Computed values

1. Sr8P5Te (I-4): r2SCAN+rVV10 mean ε2 over 800–2500 nm (interband only, no Drude term) 3.0
2. MgTiFe4 (F-43m): DFT-r2SCAN formation energy from the elements -0.03 eV per atom
3. HfNiPd (Amm2): DFT-r2SCAN calculated band gap with SOC 0.00 eV
4. BaMg3Rh (Pm-3m): DFT-r2SCAN mean net atomic charge of Ba from Bader analysis 1.06 e, mean net atomic charge of Mg from Bader analysis 1.15 e, mean net atomic charge of Rh from Bader analysis -4.51 e
5. RaClF (P4/nmm): r2SCAN+rVV10 formation energy from the elements -3.62 eV per atom
6. Ni9CuSb2 (P4/mmm): DFT-r2SCAN magnetization M 0.12 μ_B/atom
7. La3CoGe3 (C2/m): DFT-r2SCAN mean Bader atomic volume of lanthanum 24.9 Å3, mean Bader atomic volume of cobalt 16.6 Å3, mean Bader atomic volume of germanium 26.7 Å3
8. V12Ga3Sn (Pmmm): DFT-r2SCAN bulk modulus B 135 GPa
9. Co2VGe (Fm-3m): DFT-r2SCAN Co 3d PDOS at E_F (states/eV/Co atom) 0.28, V 3d PDOS at E_F (states/eV/V atom) 2.21, Ge 4s PDOS at E_F (states/eV/Ge atom) 0.013, Ge 4p PDOS at E_F (states/eV/Ge atom) 0.071
10. CaPt7Bi2P2 (I4/mmm): DFT-r2SCAN resistivity × MFP, worst axis 24.3 ×10⁻¹⁶ Ω m²
11. Ti4V(PO4)6 (R-3): r2SCAN+U average volume per atom 12.6 Å3/atom
12. Rb2Cu(CO3)2 (C2/m): DFT-r2SCAN formation energy from the elements -1.59 eV per atom